Computed values

1. AlB2-type yttrium diboride, point defect Ti(Y), 1 in 8: DFT-r2SCAN 589 nm reflectivity 35.94 %, refractive index at 589 nm 3.008, imaginary part of the refractive index at 589 nm 1.648, refractive index at 193 nm 2.307, imaginary part of the refractive index at 193 nm 1.615
2. TaSn3Te4S2Se2 [Pm]: r2SCAN+rVV10 589 nm reflectivity 35.62 %, refractive index at 589 nm 3.252, imaginary part of the refractive index at 589 nm 1.457, refractive index at 193 nm 1.460, imaginary part of the refractive index at 193 nm 2.307